Simulation summary

We ran PBE on Ta4VCN4 [Cm] (-3% uniaxial strain along [001]) and found that its density of states within about 0.2 eV of the Fermi energy is 0.400 states/eV per atom, its E_strain is 15.27 meV atom⁻¹ and its stress along the uniaxial loading direction (positive for tension) is -15.10 GPa.
When TaTiCN [R3m] is calculated with LDA, the density of states within about 0.2 eV of the Fermi energy is 0.322 states/eV per atom and the mean Fermi speed is 6.923 10⁵ m/s.